Fe2TiAl (Fm-3m) by r²SCAN => ρ 6.26 g/cm³, E_compound − E_competing phases 40 meV per atom, DOS at the Fermi level 0.57 per eV per atom
FeCo5Ge3 (P63/mcm) by r²SCAN => ρ 9.01 g/cm³, E_compound − E_competing phases 145 meV per atom, crystal binding energy relative to isolated atoms 4.43 eV/atom, DOS at the Fermi level 0.48 per eV per atom
LiFe2Rh3O8 (R3m) by r²SCAN+U => ρ 6.10 g/cm³, E_compound − E_competing phases 0 meV per atom
rock salt yttrium arsenide (Fm-3m) by r²SCAN => ρ 5.51 g/cm³, crystal binding energy relative to isolated atoms 5.31 eV/atom, DOS at the Fermi level 0.076 per eV per atom [lab value: density = 5.59 g/cm³ (cubic), cohesive energy = 1043 kJ/mol (heats of formation)]
TiMnPt2 (I4/mmm) by r²SCAN => ρ 13.63 g/cm³, E_compound − E_competing phases 7 meV per atom, crystal binding energy relative to isolated atoms 5.69 eV/atom, DOS at the Fermi level 0.50 per eV per atom
ZnBe3Se4 (P-43m) by r²SCAN => ρ 4.57 g/cm³, E_compound − E_competing phases 25 meV per atom, crystal binding energy relative to isolated atoms 3.76 eV/atom
MoAlGe (P3212) by r²SCAN => ρ 7.26 g/cm³, E_compound − E_competing phases -12 meV per atom, crystal binding energy relative to isolated atoms 4.63 eV/atom, DOS at the Fermi level 0.65 per eV per atom
Zr5N4 (I4/m) by r²SCAN => ρ 7.02 g/cm³, E_compound − E_competing phases 5 meV per atom, crystal binding energy relative to isolated atoms 7.04 eV/atom, DOS at the Fermi level 0.51 per eV per atom
YZrF7 (P21) by r²SCAN => ρ 3.73 g/cm³, E_compound − E_competing phases 19 meV per atom, crystal binding energy relative to isolated atoms 6.00 eV/atom
SrZr(BO3)2 (R-3) by r²SCAN => ρ 4.02 g/cm³, E_compound − E_competing phases -3 meV per atom, crystal binding energy relative to isolated atoms 6.86 eV/atom
Ba3Pd7B2 (R-3m) by r²SCAN => ρ 8.70 g/cm³, E_compound − E_competing phases 47 meV per atom, crystal binding energy relative to isolated atoms 4.47 eV/atom, DOS at the Fermi level 0.26 per eV per atom
RbCdGeAs2 (P-1) by r²SCAN+rVV10 => ρ 5.12 g/cm³, E_compound − E_competing phases -31 meV per atom, crystal binding energy relative to isolated atoms 2.87 eV/atom
AlTi2O5 (Cmc21) by r²SCAN+U => ρ 3.83 g/cm³, E_compound − E_competing phases 28 meV per atom
MnPd7 (Fm-3m) by r²SCAN => ρ 11.13 g/cm³, E_compound − E_competing phases -1 meV per atom, crystal binding energy relative to isolated atoms 4.19 eV/atom, DOS at the Fermi level 1.10 per eV per atom
IrSbSe4 (C2/m) by vdW-DF-cx => ρ 7.57 g/cm³, E_compound − E_competing phases 13 meV per atom
PtTe (R-3m) by r²SCAN+D4 => ρ 11.63 g/cm³, E_compound − E_competing phases -6 meV per atom, DOS at the Fermi level 0.44 per eV per atom
Ni5GeP (P4/mmm) by r²SCAN => ρ 8.36 g/cm³, E_compound − E_competing phases -14 meV per atom, crystal binding energy relative to isolated atoms 4.76 eV/atom, DOS at the Fermi level 0.59 per eV per atom
MnFe6Ge6 (P6/mmm) by r²SCAN => ρ 7.76 g/cm³, E_compound − E_competing phases 37 meV per atom, crystal binding energy relative to isolated atoms 4.23 eV/atom, DOS at the Fermi level 0.40 per eV per atom
Al2VO5 (Pnnm) by r²SCAN+U => ρ 3.33 g/cm³, E_compound − E_competing phases 98 meV per atom
TlSmS2 (R-3m) by r²SCAN+rVV10 => ρ 6.48 g/cm³, E_compound − E_competing phases -17 meV per atom
monoclinic double perovskite strontium cobalt tungstate by r²SCAN+U => ρ 6.83 g/cm³, E_compound − E_competing phases -39 meV per atom
La3SbN2 (P21/m) by r²SCAN+rVV10 => ρ 6.53 g/cm³, E_compound − E_competing phases 206 meV per atom, crystal binding energy relative to isolated atoms 5.58 eV/atom, DOS at the Fermi level 0.28 per eV per atom
TiO (Fm-3m) by r²SCAN => ρ 5.36 g/cm³, crystal binding energy relative to isolated atoms 6.27 eV/atom, DOS at the Fermi level 0.533 per eV per atom [lab value: density = 4.95 g/cm³ (cubic, 298 K), cohesive energy = 6.4335 eV per atom (cubic, 0 K)]
half-Heusler ScNiBi by r²SCAN => ρ 8.67 g/cm³, E_compound − E_competing phases -136 meV per atom, crystal binding energy relative to isolated atoms 4.36 eV/atom